DFT results

r²SCAN gives InGaZnO4 (R3m) with W on 4% of the In sites (4.9×10²⁰ cm⁻³) (crystal with Ga and Zn in separate layers, periodic array of neutral dopants, at the undoped r2SCAN lattice, site symmetry 3m, no spin-orbit coupling) (remark: not checked against measurements; dopant states pin the Fermi level, so the carrier count is an estimate) a mean energy of the lowest majority-spin W d level in the conduction band above the valence band edge of 2.01 eV, a minimum energy of the lowest spin-majority W d level in the CB, measured from the valence band maximum of 1.98 eV, a majority-spin lowest W d band top in the conduction band, referenced to the valence band maximum of 2.07 eV, an occupation of the lowest conduction-band W d level in the majority spin channel of 100 % and a W site-projected fraction of the lowest majority-channel W d-like CB state of 71 %.